Computed values

Crystal, Space group, Case, Method, Remark, Result, experiment
NaLiAl2O4, C2/m, "neutral vacant oxygen site (Va_O) (6-fold site), relative to the pure elements, supercell of 32 atoms", LDA, doubtful: it includes the strain energy of another functional's geometry, defect formation energy 7.28 eV, -
Ge5SSe2Te2, Cm, "(010) surface, 8.0 Å film", PBEsol, -, electron affinity χ 4.25 eV, -
Pb3S2Se (11-20), P-3m1, 8.6 Å slab, PW91, -, calculated minimum vertical band gap 1.404 eV, -
antifluorite Li2S, Fm-3m, -, r²SCANh, -, calculated maximum bandgap in the neighbourhood of the Fermi energy 4.453 eV; calculated gap between the highest occupied and lowest unoccupied levels 4.453 eV, -
GaAlSb2, R3m, "neutral aluminum antisite on the gallium site (Al_Ga), relative to the pure elements, supercell of 28 atoms", PBE, -, defect formation energy -0.03 eV, -
Bi2Te2Se, -, sheet, PBEsol, -, calculated energy band gap 0.82 eV, -
TiSSe, P6_3mc, -, PBE+D3(BJ), -, formation enthalpy -1.27 eV per atom, -
Cr4FeCoB4, P4/m, -, PBE, -, mass density 6.936 g/cm3; average distance from each atom to its closest neighbor 2.025 Å; a-axis length 5.427 Å; lattice parameter c 2.975 Å; average bond length from Cr to its 6 closest atoms 2.191 Å, -
SnSTe, P3m1, "2D slab, thickness 1 layer", PBEsol+D3, -, electronic density of states near the Fermi level (within about 0.2 eV) 0.384 states/eV per atom, -
Cu2Al3, Immm, "(001) surface, 6.9 Å film", PBEsol, -, specific surface energy 1.02 J/m^2, -
SnPbS2, -, "(110) slab, film thickness ~12 Å, {100}-oriented with respect to the parent cubic axes, Mg in place of the outermost Pb", LDA, -, electron affinity χ 3.61 eV, -
rhombohedral Bi, R-3m, "(0001) surface, 11.6 Å film", revPBE, doubtful: it includes the strain energy of another functional's geometry, specific surface energy 0.05 J/m^2, Bi (phase not stated): mean surface energy = 0.501 J/m² (509 to 518 K)